the decomposition of HCOOH* to HCOO* + H* over Ru(0001) in the presence of coadsorbed cyclopentadienyl (Cp) at 1.9 nm⁻² (surface cell area 1.59 nm²) was studied in harmonic transition-state theory on RPBE//rev-vdW-DF2 (remark: any barrier to entering the layer is left out), where its log10(sr) at 300 °C, with sr the reactive sticking coefficient without blocking by the layer equals -4.7.